HISS run on rhombohedral K₃TiCl₆ (space group No. 148) finished: net magnetization = 0.1 μ_B/atom